Calculated properties

With r²SCAN, we obtain for Ca3LaZn8 in P3m1 a reflectivity (450 nm) of 67 %, a reflectivity (550 nm) of 67 %, a reflectivity (633 nm) of 70 % and a reflectivity (650 nm) of 70 %. Calculations on NdMn12 intermetallic in I-4m2, no. 119 with r²SCAN yield a ΔEf of -0.01 eV atom⁻¹. Calculations on the cesium gadolinium gold telluride CsGdAuTe3 in Cmcm, no. 63 with r2SCAN+rVV10 yield a ΔEf of -1.08 eV atom⁻¹. With r2SCAN+rVV10, we obtain for the sodium thallium plutonium selenide Na3TlPu2Se6 in C2/m, no. 12 a shortest Pu–Se distance of 2.83 angstrom, a shortest Na–Se distance of 2.85 angstrom and a shortest Tl–Se distance of 3.16 angstrom. Calculations on the thallium iron protactinium oxide TlFePaO5 in P-1, no. 2 with r2SCAN+U yield an energy above the convex hull of 165 meV/atom, a crystallographic density Dx of 7.41 g cm⁻³ and a formation energy with SOC of -2.314 eV atom⁻¹. Calculations on Ca2PdPt3Zn4 intermetallic in P-4m2, no. 115 with r²SCAN yield a Ca 3d partial density of states at the Fermi level per eV per Ca atom of 0.26, a Pd 4d partial density of states at the Fermi level per eV per Pd atom of 0.13, a Pt 5d partial density of states at the Fermi level per eV per Pt atom of 0.15 and a Zn 3d partial density of states at the Fermi level per eV per Zn atom of 0.009. With r²SCAN, we obtain for AgGa2 intermetallic in P4/mmm, no. 123 a shear modulus of elasticity of 26.3 GPa, an E of 70.5 GPa, a negative ratio of transverse to axial strain of 0.34, a crystallographic density Dx of 7.63 g cm⁻³, a B of 71.7 GPa and a Ranganathan–Ostoja-Starzewski anisotropy index of 0.37. Calculations on Ni6RhCu intermetallic in Fmmm, no. 69 with r²SCAN yield a Ni 3d partial density of states at the Fermi level per eV per Ni atom of 1.09, a Rh 4d partial density of states at the Fermi level per eV per Rh atom of 0.91 and a Cu 3d partial density of states at the Fermi level per eV per Cu atom of 0.33. Calculations on RbYSiO4 in P2_1/m, no. 11 with r²SCAN yield an energy spacing of the two uppermost valence bands of 0.12 eV. With r²SCAN, we obtain for Ag2B4O7 in P-1, no. 2 an electron band mass of 0.65 mₑ. Calculations on the magnesium cobalt iron oxide MgCoFe4O8 in R3m, no. 160 with r2SCAN+U yield a mean Bader charge on magnesium atoms of 1.75 e, a mean Bader charge on cobalt atoms of 1.37 e, a mean Bader charge on iron atoms of 1.89 e and a mean Bader charge on oxygen atoms of -1.33 e. With r2SCAN+rVV10, we obtain for the cesium manganese phosphide CsMnP in P4/nmm, no. 129 a pressure coefficient of the band gap dE_g/dP of -131 meV/GPa, a calculated dE_g/d ln V of 3.01 eV, a calculated slope of the minimum direct gap vs. ln(V/V0) of 3.01 eV, a slope of ln(magnetic moment) vs. ln(volume) of 0.15 and a B of 23.0 GPa.